At the r²SCAN with HSE06 band edges level, C on O's site in baddeleyite-type TiO2 (space group P21/c) (site 4e at 0.05 0.74 0.54) shows a ZPL for capture of a valence-band hole (initial charge state -2) of 2.15 eV, a relaxation energy for hole capture in charge state -2 of 0.62 eV, an average phonon energy for hole capture in charge state -2 of 63 meV, a Huang–Rhys factor (lower bound) for hole capture in the -2 charge state of 9.7, a classical activation energy for non-radiative capture of a hole by the defect with charge -2 of 0.96 eV and a peak emission energy Eem for hole capture at charge -2 (if radiative) of 1.54 eV.

According to r²SCAN with HSE06 band edges, Mg on Er's site in KErO2 (space group R-3m) has a ZPL energy for electron capture by the 0 charge state of 4.42 eV, a lattice relaxation energy for electron capture by the 0 charge state of 1.27 eV, a mean energy of the phonons coupled to electron capture by a center of charge 0 of 46 meV, a lower bound on the electron–phonon coupling strength (Huang–Rhys S) for electron capture at defect charge 0 of 27.8, a classical energy barrier to non-radiative electron capture by the defect in charge state 0 of 1.96 eV and a vertical emission energy for radiative electron capture by the 0 state of 3.15 eV.

According to r²SCAN with HSE06 band edges, N on O's site in SrCa4O5 (space group C2/m) (site 2c at 0 0 0.5) has a ZPL energy for electron capture by the 0 charge state of 2.75 eV, a lattice relaxation energy for electron capture by the 0 charge state of 0.89 eV, a mean energy of the phonons coupled to electron capture by a center of charge 0 of 53 meV, a lower bound on the electron–phonon coupling strength (Huang–Rhys S) for electron capture at defect charge 0 of 16.8, a classical energy barrier to non-radiative electron capture by the defect in charge state 0 of 0.98 eV and a vertical emission energy for radiative electron capture by the 0 state of 1.87 eV.

At the r²SCAN with HSE06 band edges level, V_Ba in BaAl4S7 (space group Pmn21, No. 31) (remark: further charges may be stable) shows a ZPL energy for electron capture by the -1 charge state of 2.87 eV, a lattice relaxation energy for electron capture by the -1 charge state of 0.55 eV, a mean energy of the phonons coupled to electron capture by a center of charge -1 of 44 meV, a lower bound on the electron–phonon coupling strength (Huang–Rhys S) for electron capture at defect charge -1 of 12.7, a classical energy barrier to non-radiative electron capture by the defect in charge state -1 of 2.41 eV and a vertical emission energy for radiative electron capture by the -1 state of 2.31 eV.